amorphous In-Ga-Zn oxide (In:Ga:Zn = 3:1:2), O atom (bonded to 3 In and 1 Zn; 3.40 Å from the defect) at an O vacancy (charge +2; the missing O was bonded to 2 In and 1 Zn; nearest metals Zn at 2.0 Å, In at 2.3 Å, In at 2.6 Å, Ga at 3.2 Å and Zn at 3.3 Å) by DFT (r2SCAN) (remark: such values missed their lab check; a learned potential made the glass) → ¹⁷O quadrupolar coupling constant C_Q -1.21 MHz, asymmetry parameter η of the electric field gradient tensor 0.76
amorphous-phase InGaZnO$_{4}$, O atom (bonded to 1 Ga and 2 Zn; 3.46 Å from the defect) at an O vacancy holding one H (charge +1; as H on metal; the missing O was bonded to 1 In, 1 Ga and 1 Zn; nearest metals Zn at 1.9 Å, Ga at 2.0 Å, In at 2.2 Å, Ga at 2.6 Å and Ga at 2.9 Å) by HSE06 on r²SCAN geometries (remark: such values missed their lab check; a learned potential made the glass; the sign means little, as η is near 1) → ¹⁷O quadrupolar coupling constant C_Q 3.68 MHz
amorphous-phase Ga$_{2}$O$_{3}$, O atom (bonded to 3 Ga; 3.69 Å from the defect) at an O vacancy (charge 0; the missing O was bonded to 3 Ga; nearest metals Ga at 1.6 Å, Ga at 1.6 Å, Ga at 3.0 Å, Ga at 3.1 Å and Ga at 3.8 Å) by DFT (r2SCAN) (remark: such values missed their lab check; a learned potential made the glass) → ¹⁷O quadrupolar coupling constant C_Q 4.14 MHz, asymmetry parameter η of the electric field gradient tensor 0.30
amorphous phase of In-Ga-Zn-O with 2:1:3 cation stoichiometry, O atom (bonded to 3 In and 1 Ga; to 2 In and 1 Ga without the defect; 2.34 Å from the defect) at an O vacancy holding two H (charge +2; as one H on metal and a hydroxyl; the missing O was bonded to 1 In and 3 Zn; nearest metals Zn at 1.7 Å, Zn at 2.2 Å, Zn at 2.2 Å, In at 2.5 Å and Zn at 3.0 Å) by HSE06 on r²SCAN geometries (remark: such values missed their lab check; a learned potential made the glass) → ¹⁷O quadrupolar coupling constant C_Q 2.84 MHz
amorphous phase of In-Ga-Zn-O with 4:1:1 cation stoichiometry, O atom (bonded to 3 In and 1 Zn at 2.06 to 2.48 Å), pristine, quenched model 4 by r²SCAN with semicore states (remark: such values missed their lab check; a learned potential made the glass) → ¹⁷O quadrupolar coupling constant C_Q 4.10 MHz
amorphous indium gallium oxide with an atomic In:Ga ratio of 1:2, O atom (bonded to 1 In and 2 Ga; 3.69 Å from the defect) at an O vacancy holding two H (charge 0; as two H on metals; the missing O was bonded to 4 Ga; nearest metals Ga at 1.6 Å, Ga at 2.1 Å, Ga at 2.3 Å, Ga at 2.3 Å and Ga at 3.2 Å) by DFT (r2SCAN) (remark: such values missed their lab check; a learned potential made the glass) → ¹⁷O quadrupolar coupling constant C_Q 4.75 MHz, asymmetry parameter η of the electric field gradient tensor 0.07
amorphous phase of In-Ga-Zn-O with 5:1:3 cation stoichiometry, O atom (bonded to 1 In, 1 Ga and 2 Zn; to 1 Ga and 2 Zn without the defect; 2.46 Å from the defect) at interstitial H (charge -1; as a hydroxyl; nearest metals Zn at 2.4 Å, Zn at 2.4 Å, In at 2.7 Å, In at 2.7 Å and Ga at 2.7 Å) by DFT (r2SCAN) (remark: such values missed their lab check; a learned potential made the glass; it may ionize in a larger cell; metals trap two of the electrons, and in HSE06 such forms are almost never as stable as charge +1) → ¹⁷O quadrupolar coupling constant C_Q -2.93 MHz, asymmetry parameter η of the electric field gradient tensor 0.46
amorphous In-Ga-Zn oxide (In:Ga:Zn = 1:1:2), O atom (bonded to 1 In and 3 Zn; to 1 In, 1 Ga and 2 Zn without the defect; 2.63 Å from the defect) at an O vacancy holding one H (charge -1; as H on metal; the missing O was bonded to 1 In, 1 Ga and 2 Zn; nearest metals Zn at 2.0 Å, Ga at 2.0 Å, In at 2.1 Å, Zn at 2.3 Å and Zn at 3.4 Å) by DFT (r2SCAN) (remark: such values missed their lab check; a learned potential made the glass; it may ionize in a larger cell; metals trap two of the electrons, and in HSE06 such forms are almost never as stable as charge +1) → ¹⁷O quadrupolar coupling constant C_Q -1.59 MHz, asymmetry parameter η of the electric field gradient tensor 0.59